Task: estimate the r2SCAN+rVV10 shifted to the HSE06 gap result for triclinic C₁₀H₁₀N₄ [P1̄].
Answer: lowest photon energy with direct absorption coefficient α_dir ≥ 1 μm⁻¹ 3.49 eV, computed blueshift of the absorption onset from the bandgap 0.08 eV, lowest photon energy with direct absorption coefficient α_dir ≥ 10 μm⁻¹ 3.74 eV, optical absorption coefficient for vertical transitions at a wavelength of 589 nm 0.00 per μm and η_max of an ideal 0.5 μm thick solar cell (direct transitions only) 1.3 %

Task: estimate the r2SCAN shifted to the HSE06 gap result for orthorhombic Mo₃In₂O₁₂.
Answer: lowest photon energy with direct absorption coefficient α_dir ≥ 1 μm⁻¹ 5.58 eV, computed blueshift of the absorption onset from the bandgap 0.08 eV, lowest photon energy with direct absorption coefficient α_dir ≥ 10 μm⁻¹ 5.72 eV, optical absorption coefficient for vertical transitions at a wavelength of 589 nm 0.00 per μm and η_max of an ideal 0.5 μm thick solar cell (direct transitions only) 0.0 %

Task: estimate the r2SCAN+rVV10 shifted to the HSE06 gap result for orthorhombic TaTlFr₂O₄ [Imm2].
Answer: lowest photon energy with direct absorption coefficient α_dir ≥ 1 μm⁻¹ 5.05 eV, computed blueshift of the absorption onset from the bandgap 0.40 eV, lowest photon energy with direct absorption coefficient α_dir ≥ 10 μm⁻¹ 5.07 eV, optical absorption coefficient for vertical transitions at a wavelength of 589 nm 0.00 per μm and η_max of an ideal 0.5 μm thick solar cell (direct transitions only) 0.0 %

Q: What does r2SCAN+rVV10 shifted to the HSE06 gap give for CaAgScCl6 [P-31c]?
A: The lowest photon energy with direct absorption coefficient α_dir ≥ 1 μm⁻¹ is 4.66 eV, the computed blueshift of the absorption onset from the bandgap is 0.23 eV, the lowest photon energy with direct absorption coefficient α_dir ≥ 10 μm⁻¹ is 4.77 eV, the optical absorption coefficient for vertical transitions at a wavelength of 589 nm is 0.00 per μm and the η_max of an ideal 0.5 μm thick solar cell (direct transitions only) is 0.0 %.

Task: estimate the r2SCAN+rVV10 shifted to the HSE06 gap result for orthorhombic NH₄H₂PO₂ [Cmme].
Answer: lowest photon energy with direct absorption coefficient α_dir ≥ 1 μm⁻¹ 6.85 eV, computed blueshift of the absorption onset from the bandgap 0.21 eV, lowest photon energy with direct absorption coefficient α_dir ≥ 10 μm⁻¹ 7.67 eV, optical absorption coefficient for vertical transitions at a wavelength of 589 nm 0.00 per μm and η_max of an ideal 0.5 μm thick solar cell (direct transitions only) 0.0 %

Task: estimate the r2SCAN+U shifted to the HSE06 gap result for tetragonal Li₄GeV₂SiO₁₀ [P4̄m2].
Answer: lowest photon energy with direct absorption coefficient α_dir ≥ 1 μm⁻¹ 4.03 eV, computed blueshift of the absorption onset from the bandgap 0.20 eV, lowest photon energy with direct absorption coefficient α_dir ≥ 10 μm⁻¹ 6.43 eV, optical absorption coefficient for vertical transitions at a wavelength of 589 nm 0.00 per μm and η_max of an ideal 0.5 μm thick solar cell (direct transitions only) 0.0 %

Task: estimate the r2SCAN shifted to the HSE06 gap result for AlHoO₃ perovskite (remark: 4f levels left out).
Answer: lowest photon energy with direct absorption coefficient α_dir ≥ 1 μm⁻¹ 7.82 eV, computed blueshift of the absorption onset from the bandgap 0.19 eV, lowest photon energy with direct absorption coefficient α_dir ≥ 10 μm⁻¹ 8.23 eV, optical absorption coefficient for vertical transitions at a wavelength of 589 nm 0.00 per μm and η_max of an ideal 0.5 μm thick solar cell (direct transitions only) 0.0 %

Q: What does r2SCAN shifted to the HSE06 gap give for monoclinic KAcN₄H₈ [C2/c]?
A: The lowest photon energy with direct absorption coefficient α_dir ≥ 1 μm⁻¹ is 4.13 eV, the computed blueshift of the absorption onset from the bandgap is 0.38 eV, the lowest photon energy with direct absorption coefficient α_dir ≥ 10 μm⁻¹ is 5.32 eV, the optical absorption coefficient for vertical transitions at a wavelength of 589 nm is 0.00 per μm and the η_max of an ideal 0.5 μm thick solar cell (direct transitions only) is 0.0 %.